DFT results

According to PET-MAD-S 1.6 (machine-learned potential), ordered Mg0.25Zn0.75Se0.75Te0.25 (No. 156) has a B0 of 53 GPa.
At the r²SCAN level, WNi4Cu (F-43m) shows a ρ of 11.66 g/cc, a nearest-neighbor distance averaged over all atoms of 2.429 Å, a cell length a of 6.500 Å and an average of the 16 shortest interatomic distances from the W site of 2.725 Å.
At the r²SCAN+D3(BJ) level, CsOsF6 (No. 166) (+3.6% shear strain between [1-100] and [11-20]) shows a total magnetic moment per atom of 0.4 Bohr magnetons per atom.
At the SCAN+rVV10 level, AlB2-type ZrB2 (-0.8% uniaxial strain along [1-100]) shows a DOS near EF (about ±0.2 eV) of 0.096 states/eV per atom, a total energy per atom referenced to zero strain of 1.127 meV per atom and a σ (uniaxial, tension positive) of -4.510 GPa.
At the HSE level, Ta5Pt (No. 65) shows a wavenumber of the lowest-lying optical phonon at the Brillouin zone centre (negative if imaginary) of 102.4 cm⁻¹.
According to optB88-vdW, Ba2PbF6 (No. 71) (-0.8% biaxial strain in the (010) plane) has a total energy per atom referenced to zero strain of 0.784 meV per atom and a mean in-plane stress (negative in compression) of -0.834 GPa.
According to r²SCAN, KAuO2 (No. 63) (-0.75% biaxial strain in the (001) plane) has a static k value of 6.
At the PET-OMAD-S (machine-learned potential) level, ScPtAs (No. 216) (remark: without LO-TO splitting) shows a highest-frequency Γ mode without LO–TO splitting of 245 cm⁻¹.